Q: What does a collision-limit estimate on CCSD(T)//PBE0-D3(BJ) give for the gas-phase reaction ZrPhCl3 → ZrCl3 + Ph (remark: not checked against measurements)?
A: The upper limit of log10 k∞ (k∞ in s⁻¹) at 200 °C is -18.5, the upper limit of log10 k∞ (k∞ in s⁻¹) at 300 °C is -12.0 and the upper limit of log10 k∞ (k∞ in s⁻¹) at 400 °C is -7.5.

Q: What does ωB97M-V//ωB97X-D3(BJ) give for the gas-phase dissociation Si(allyl)F3⁺ → SiF3⁺ + allyl (remark: not checked against measurements)?
A: The dissociation energy at 0 K is 3.21 eV.

Q: What does ωB97M-V//ωB97X-D3(BJ) give for Pd⁺ formation from Pd(O2CH)⁺ via O2CH loss in the gas phase (remark: not checked against measurements)?
A: The dissociation energy at 0 K is 2.04 eV.

Task: estimate the rev-vdW-DF2//r²SCAN+rVV10 result for O2 adsorbed on single-layer WSe2 without a substrate (not dissociated, surface concentration 0.66E14 cm-2) (remark: not checked against measurements).
Answer: binding energy to the surface (negative if bound) -0.09 eV

Task: estimate the ωB97M-V//ωB97X-D3(BJ) result for gaseous SeH(OiPr) (name: hydrido(isopropoxo)selenium) (remark: not checked against measurements; spin-contaminated).
Answer: anion vertical detachment energy 2.25 eV

Q: What does RPBE give for a single Pt adatom on Ni(111)?
A: The d(ad–Ni), shortest, most stable site is 2.43 Å, the adatom height at the lowest-energy site, relative to the outermost atom of the clean surface is 1.95 Å, the Bader charge at the most stable site is -0.39 e, the abs(m_s) of the adatom from Hirshfeld partitioning, lowest-energy adsorption site is 0.40 μB and the relative energy of the hcp site with respect to the fcc site is 0.036 eV.

Task: estimate the HISS result for hydrogen interstitial (H_i) in low-density amorphous InGaZnO4, density 4.75 g/cc (mean of the values at the individual sites) (remark: a learned potential made the glass; not checked against measurements; some of its traps are shallow in r2SCAN, and may ionise in a larger cell).
Answer: (+/-) defect level below the bottom of the conduction band -0.08 eV and trap depth below E_C of the (+1/-1) level, after any downhill migration hop in each charge state -0.07 eV

Task: estimate the transition-state theory on optB88-vdW//r²SCAN+rVV10 result for the reaction [C2H6N]* + Ru(EtCp)2 → EtCp* + [C2H6N]Ru(EtCp) (Ru(EtCp)2 = bis(ethylcyclopentadienyl)ruthenium) at a full inhibitor layer of bis(dimethylamino)dimethylsilane (bound by SiMe2(NMe2)2 → SiC4H12N* + C2H6N*; 1.1 per nm²), less one molecule per cell, on bare TiN(100) slab (in-plane cell area 1.78 nm², pressure of the gas 10 Pa) (remark: not checked against measurements; from a constrained structure, not a true saddle; with estimated vibrations).
Answer: log10 of the rate constant from the adsorbed state in s⁻¹ at 250 °C -11.8